compound & space group & system & theory & result \\
\hline
V2AlC MAX phase & P63/mmc & - & DFT-r2SCAN & phonon-limited resistivity at 300 K along the best direction in r2SCAN, with any correction for spin-orbit coupling 13.79 μΩ cm \\
tetragonal Cu3BSe4 & I-42m & - & DFT-r2SCAN & phonon-limited resistivity at 300 K along the best direction in r2SCAN, with any correction for spin-orbit coupling 27.35 μΩ cm \\
cubic Pd6Ca5Ge6 & Im-3m & - & DFT-r2SCAN & phonon-limited resistivity at 300 K along the best direction in r2SCAN, with any correction for spin-orbit coupling 19.11 μΩ cm \\
tetragonal Pd4YAs2 & P4_2/mnm & - & DFT-r2SCAN & phonon-limited resistivity at 300 K along the best direction in r2SCAN, with any correction for spin-orbit coupling 31.21 μΩ cm \\
V8O & P42/mnm & - & DFT-r2SCAN & phonon-limited resistivity at 300 K along the best direction in r2SCAN, with any correction for spin-orbit coupling 24.46 μΩ cm \\
tetragonal Nb3Se2 & I4/mmm & - & DFT-r2SCAN & phonon-limited resistivity at 300 K along the best direction in r2SCAN, with any correction for spin-orbit coupling 18.79 μΩ cm \\
orthorhombic Ag4SrSi2 & Cmmm & - & DFT-r2SCAN & phonon-limited resistivity at 300 K along the best direction in r2SCAN, with any correction for spin-orbit coupling 11.52 μΩ cm \\
monoclinic Zr4ScN5 & C2/m & spin-orbit: if heavy & DFT-r2SCAN & phonon-limited resistivity at 300 K along the best direction in r2SCAN, with any correction for spin-orbit coupling 14.36 μΩ cm; ratio of the highest to the lowest resistivity by direction in r2SCAN, with any correction for spin-orbit coupling 1.33; phonon-limited resistivity at 77 K by Ziman's formula in r2SCAN, with any correction for spin-orbit coupling 1.34 μΩ cm; rise of the phonon-limited resistivity with temperature at 300 K in r2SCAN, with any correction for spin-orbit coupling 0.440 % per K; Drude lifetime of the electrons at 300 K in r2SCAN, with any correction for spin-orbit coupling 6.0 fs; plasma energy in r2SCAN, with any correction for spin-orbit coupling 7.03 eV \\
hexagonal ZrScN & P-6m2 & - & DFT-r2SCAN & phonon-limited resistivity at 300 K along the best direction in r2SCAN, with any correction for spin-orbit coupling 36.27 μΩ cm \\
orthorhombic CdPd2Sr2 & Immm & spin-orbit: if heavy & DFT-r2SCAN & phonon-limited resistivity at 300 K along the best direction in r2SCAN, with any correction for spin-orbit coupling 8.71 μΩ cm; ratio of the highest to the lowest resistivity by direction in r2SCAN, with any correction for spin-orbit coupling 1.84; phonon-limited resistivity at 77 K by Ziman's formula in r2SCAN, with any correction for spin-orbit coupling 2.43 μΩ cm; rise of the phonon-limited resistivity with temperature at 300 K in r2SCAN, with any correction for spin-orbit coupling 0.344 % per K; Drude lifetime of the electrons at 300 K 19.1 fs; plasma energy in r2SCAN 4.69 eV \\
B2 CdCa & - & spin-orbit: if heavy & DFT-r2SCAN & phonon-limited resistivity at 300 K along the best direction in r2SCAN, with any correction for spin-orbit coupling 10.79 μΩ cm; ratio of the highest to the lowest resistivity by direction in r2SCAN, with any correction for spin-orbit coupling 1.00; phonon-limited resistivity at 77 K by Ziman's formula in r2SCAN, with any correction for spin-orbit coupling 2.35 μΩ cm; rise of the phonon-limited resistivity with temperature at 300 K in r2SCAN, with any correction for spin-orbit coupling 0.343 % per K; Drude lifetime of the electrons at 300 K 10.8 fs; plasma energy in r2SCAN 6.48 eV \\
tetragonal Al3ZnCa & I4mm & - & DFT-r2SCAN & phonon-limited resistivity at 300 K along the best direction in r2SCAN, with any correction for spin-orbit coupling 7.79 μΩ cm \\
cubic Al2Nb3C & P4_132 & - & DFT-r2SCAN & phonon-limited resistivity at 300 K along the best direction in r2SCAN, with any correction for spin-orbit coupling 71.83 μΩ cm \\